First-principles data

[WC] Sc2GeTe [R-3m] (remark: doubtful: it includes the strain energy of another functional's geometry): ΔHf = -1.1 eV per atom
[r²SCAN] MoWSiGe3 [Amm2], superlattice period 1 + 1: mean interatomic distance between molybdenum and its 10 nearest neighbouring atoms = 2.683 angstrom
[RPA@r²SCAN] Ir2In3 [P-3m1]: ΔHf = -0.2 eV per atom
[GGA-PBEsol] U2CuAuSn2 [P-3m1], 2 + 2 superlattice: density of states within about 0.4 eV of the Fermi energy = 1.499 states/eV per atom, DOS spin polarization near EF = 41.36 %, largest on-site spin moment = 2.509 Bohr magnetons
[MACE-MPA-0 (machine-learned potential)] WV2Re2Al [Pm], 2 + 2 superlattice: bulk modulus B = 251 GPa
[GGA-PBEsol] Mg2PtCu3 [R-3m]: cell volume per atom = 15 Å^3/atom
[HSE] La2MgPb [Fm-3m]: ΔHf = -0.5 eV per atom
[r²SCAN] ordered Mo0.5W0.5Al5 [P321], superlattice period 2 + 2: cell volume per atom = 15 Å^3/atom
[vdW-DF3-opt2] Hf2IrPdSi2 [Pmc21], superlattice period 1 + 1 (remark: doubtful: it includes the strain energy of another functional's geometry): ΔHf = -1.0 eV per atom
[optB88-vdW] Li3AgH4Se2S2 [P2], superlattice period 2 + 2 (remark: doubtful): hole effective mass mh* harmonically averaged over directions = 0.882 m_0
[r²SCAN] TiMnCoGa [F-43m] (remark: doubtful): density of states within about 0.4 eV of the Fermi energy = 0.913 states/eV per atom, DOS spin polarization near EF = -41.38 %, largest on-site spin moment = 3.192 Bohr magnetons
[mBEEF] AgSb [Pmma]: density of states within about 0.4 eV of the Fermi energy = 0.367 states/eV per atom